DFT results

Crystal  Symmetry  Theory  Remark  E_form [eV/atom]  expt.
NaZr2SbTe2  R-3m  r²SCAN  -  -1.01  -
NaMgVO4  Cmcm, orthorhombic  r²SCAN  -  -2.70  -
NbW2MoB4  Amm2, orthorhombic  r²SCAN  -  -0.54  -
Ni3Sb  P6_3/mmc, hexagonal  HSE06  -  -0.15  Ni3Sb (δ, Pmmn): formation enthalpy = -75.3 kJ/mol
Sc4GeO8  C2/m, monoclinic  SevenNet-l3i5 (machine-learned potential)  -  -3.01  -
KRb3Tl2I6  C2, monoclinic  PET-MAD-S 1.6 (machine-learned potential)  -  -1.53  -
Ba2ZnNAs  P21/m  r2SCAN+SOC  doubtful: it includes the strain energy of another functional's geometry  -0.94  -
Co2GaAl  P4/mmm, tetragonal  LDA  -  -0.52  -
TiAuZn  P4mm, tetragonal  r2SCAN+rVV10  -  -0.32  -
CsNaZnO2  C2/c, monoclinic  r2SCAN+D3(BJ)  -  -1.54  -
Sr2Pt2GaGe  P4mm, tetragonal  optB88-vdW  -  -0.71  -
BaCdH2O2At2  Cm, monoclinic  r2SCAN+rVV10  doubtful: it includes the strain energy of another functional's geometry  -1.53  -
Li2TlGaTe4  I-4  r²SCAN  -  -0.65  -
Ta4TeSe7  P3m1  rVV10  -  -0.65  -
Ag3CoAl4  P4/mmm  HSE06  -  -0.15  -
In2Al2PSb3  R3m  optB86b-vdW  doubtful: it includes the strain energy of another functional's geometry  -0.12  -
Zr2NiSi2  Immm, orthorhombic  r²SCAN  -  -0.94  -
SrLu2S4  Fd-3m, cubic  PBEsol+D3(BJ)  doubtful: it includes the strain energy of another functional's geometry  -2.11  -
Sc4PSb3  Cmmm, orthorhombic  HSE06  -  -1.23  -
SnReS3Se  P3m1, trigonal  rVV10  -  -0.19  -
Na2SnGeTe4  Fmm2, orthorhombic  PET-OMat-S (machine-learned potential)  -  -0.40  -
Mg3Hf2TiIr3Ga3  Imm2  rev-vdW-DF2  doubtful: it includes the strain energy of another functional's geometry  -0.49  -
Ta4W  I4/m, tetragonal  PET-OMat-S (machine-learned potential)  -  -0.05  -
AlB4As5  R3m, rhombohedral  HSE06  doubtful: it includes the strain energy of another functional's geometry  -0.06  -
Ir2AgZn4  Cmmm, orthorhombic  GGA-PBEsol  -  -0.17  -
TiWCN  Amm2, orthorhombic  GGA-PBEsol  -  -0.76  -
MgHf3C  Pm-3m, cubic  TM  -  -0.37  -
Sr3Zn3BiAs2H3  R3  r²SCAN  -  -0.77  -
Ga2Al2BP5  R3m  HSE06  doubtful: it includes the strain energy of another functional's geometry  -0.43  -
Ta2TiN3  P-62c  LAK  -  -1.42  -
Bi2Sb4O8Te  P-1, triclinic  MACE-MPA-0 (machine-learned potential)  -  -1.28  -
CrTiSiC3  P3m1, trigonal  r²SCAN  -  -0.02  -